Q: What does MS-B86bl give for Ni5Pt in P-6m2, #187 (-1.5% biaxial strain in the (0001) plane)?
A: The average volume per atom is 11.5 A^3/atom.

Task: estimate the MACE-MPA-0 (machine-learned potential) result for Ir2WTi3 in P4/mmm, #123.
Answer: average volume per atom 15.3 A^3/atom

Task: estimate the MACE-MPA-0 (machine-learned potential) result for AlNi5 in Cmmm, #65.
Answer: average volume per atom 11.2 A^3/atom

Task: estimate the PBEsol result for Al6Cu2Ru3Fe in I4mm, #107.
Answer: average volume per atom 12.8 A^3/atom

Q: What does PBEsol give for ZrIrGe in P-6m2?
A: The average volume per atom is 16.4 A^3/atom.

Task: estimate the MACE-MPA-0+D3(BJ) (machine-learned potential) result for ScAlN2 in P4/mmm (at 2 GPa).
Answer: average volume per atom 9.9 A^3/atom

Task: estimate the SevenNet-0+D3(BJ) (machine-learned potential) result for In2Sc3YN6 in P2/m, #10.
Answer: average volume per atom 12.2 A^3/atom

Task: estimate the r2SCAN result for CsRbK4Te2H2 in I4/mmm (-3% uniaxial strain along [110]).
Answer: average volume per atom 32.9 A^3/atom